[PBEsol ΔSCF on r2SCAN+rVV10 geometries] bare Ir(111), surface Ir atom (bonded to 9 Ir, and to Cl and W of the adsorbate; 0.1 Å above the adsorbate-free surface's top heavy atom) beside intact adsorbed WOCl4, coverage 0.98 per nm² (remark: its lab check passed, but had no case like this; partly dissociated, with a bond stretched by over 18%; at best metastable, as a reacted form is lower): Ir 4f7/2 binding energy (referenced to the Fermi level, calibrated to one measured line) = 60.59 eV, ΔEB(Ir 4f7/2) relative to the substrate line = -0.21 eV